When Ni4Ge (P-1) is calculated with GGA-PBEsol, the lowest optical-branch frequency at the BZ center (negative for an imaginary mode) is 115.6 1/cm.
We ran PET-OMat-S (machine-learned potential) on Be3Hg5S7Se (P3m1) and found that its lowest optical-branch frequency at the BZ center (negative for an imaginary mode) is 12.97 1/cm.